DFT results

We ran DFT-r2SCAN on a Ga atom (bonded to 5 O at 1.87 to 2.12 Å) (the lower in coupling of 2 such) in amorphous ternary oxide containing indium and gallium in a mole ratio of 1 to 2 (quenched sample no. 3, free of defects) (remark: such values missed their lab check; a learned potential made the glass) and found that its ⁷¹Ga quadrupolar coupling constant C_Q is -14.4 MHz and its η (EFG) is 0.30. We ran HSE06 on r2SCAN geometries on a Ga atom (bonded to 5 O; 3.41 Å from the defect) at an O vacancy (charge +2; the missing O was bonded to 3 Ga; nearest metals Ga at 1.6 Å, Ga at 2.1 Å, Ga at 2.2 Å, Ga at 3.1 Å and Ga at 3.3 Å) in non-crystalline Ga2O3 (remark: such values missed their lab check; a learned potential made the glass; includes a lasting rearrangement of the glass) and found that its ⁷¹Ga quadrupolar coupling constant C_Q is 24.1 MHz. We ran LAK on r2SCAN geometries on a Ga atom (bonded to 4 O; 3.45 Å from the defect) at an O vacancy (charge +2; the missing O was bonded to 2 Ga and 1 Zn; nearest metals Ga at 2.3 Å, Zn at 2.4 Å, Ga at 2.6 Å, Ga at 3.5 Å and Ga at 3.6 Å) in amorphous In-Ga-Zn oxide (In:Ga:Zn = 1:4:1) (remark: such values missed their lab check; a learned potential made the glass) and found that its ⁷¹Ga quadrupolar coupling constant C_Q is -20.0 MHz. We ran DFT-r2SCAN on a Ga atom (bonded to 4 O; 3.81 Å from the defect) at interstitial H (charge -1; as a hydroxyl; nearest metals Ga at 2.5 Å, In at 2.7 Å, Ga at 2.7 Å, Ga at 2.9 Å and Ga at 2.9 Å) in amorphous ternary oxide containing indium and gallium in a mole ratio of 1 to 5 (remark: such values missed their lab check; a learned potential made the glass; metals trap two of the electrons, and in HSE06 such forms are almost never as stable as charge +1) and found that its ⁷¹Ga quadrupolar coupling constant C_Q is 13.4 MHz and its η (EFG) is 0.38.